Within r²SCAN, a regular C-C bond with an added N atom near the SiO₂/polar-face 4H-SiC interface (model 4) (at a depth of 1.1 Å in 4H-SiC, measured from interface 1 between its Si face (0001) and SiO₂) (remark: one site in one model; one charge is only metastable; the passivant doesn't stay bonded at the defect; the defect moves or rebonds away from this site; includes a wider rearrangement of the stack; the same calculation in HSE06 missed its lab check) is found to have an E(+2/+1) − EV in terms of the 4H-SiC valence band edge of -0.76 eV.